Computed values

1. NaLi2In3Sn3 (space group Imm2, No. 44): r2SCAN ρ_calc 5.16 g cm⁻³, E_coh 2.63 eV atom⁻¹, DOS at the Fermi level 0.026 per eV per atom
2. rhombohedral lanthanum gallate (space group R-3c, No. 167): r2SCAN+rVV10 ρ_calc 7.29 g cm⁻³, formation energy with respect to competing phases -44 meV per atom, E_coh 6.21 eV atom⁻¹; vs measured: LaGaO3 (perovskite, Pnma): density 7.208 g/cm³ (from unit-cell volume)